Simulation summary

r2SCAN+rVV10 on rescaled r2SCAN geometries gives He at a vacancy trap on the Si sublattice of palladium silicide (space group #189) (the lowest of the inequivalent Si sites, He next to 9 Pd, including the vacancy's formation, He taken from He gas, removed Si referred to the pure element) (remark: not checked against measurements) a solution energy (without zero-point energy) of 3.77 eV and a solution energy (with zero-point energy from r2SCAN) of 3.83 eV.

rev-vdW-DF2 gives Si₃H₈(ads) → SiH₃SiH₂SiH₂(ads) + H(ads) on NbSi₂(101̄2) (Si termination, I precoverage 5.2 nm⁻²) (1.53 nm² cell) (remark: not checked against measurements; an adsorbed state may be short-lived; the layer rearranges into a higher form than its reference, and a lower one may exist) a reaction energy (each species adsorbed separately) of -0.61 eV.